Within DFT-HSE06, RbAuC2(110) (P4/mmm) (9.5 Å thick film) is found to have a valence band maximum below the vacuum level of 5.29 eV.

CaPtAl(100) (P4/nmm) (10.5 Å thick film) was studied in DFT-HSE06, where its density of states within about 0.2 eV of the Fermi energy equals 0.315 states/eV per atom.